| formula | space group | case | method | free-carrier plasma frequency ωp [eV] |
|---|---|---|---|---|
| PdSn2 | Fm-3m | wavelength: 633, thickness: 10 | r2SCAN, from the optical spectrum | 6.67 |
| hafnium indium carbide MAX phase | - | wavelength: 633, thickness: 10 | r2SCAN, from the optical spectrum | 4.20 |